## ScTiAu₄ (#123)
r²SCAN results
enthalpy of formation: -0.68 eV atom⁻¹

## Li2NbI6 (R-3)
r2SCAN+rVV10 results
V/N: 32.9 A^3/atom